{"formula": "Cu", "sg": "Fm-3m", "case": "ordered alloy with Mn on 1 of 16 Cu sites, neutral Cu15Mn cell of symmetry Im-3m", "xc": "r²SCAN", "remark": "good to about 1 Å³", "volume change per Mn atom relative to the pure host [Å³]": 3.7}